DFT results

[r2SCAN meta-GGA] tetragonal Er2MgCu2 in P4/mbm, No. 127: shear modulus μ = 15 GPa, E-modulus = 42 GPa
[DFT (PBEsol)] hexagonal Hf5NiSb3 in P63/mcm, No. 193: shear modulus μ = 69 GPa, E-modulus = 177 GPa